DFT results

LAK on r2SCAN geometries gives an O atom (bonded to 2 Ga and 2 Zn at 1.87 to 2.06 Å) in amorphous InGaZnO4 (non-defective cell, melt-quench realization 8) (remark: such values missed their lab check; a learned potential made the glass; the sign means little, as η is near 1) a ¹⁷O quadrupolar coupling constant C_Q of -2.50 MHz.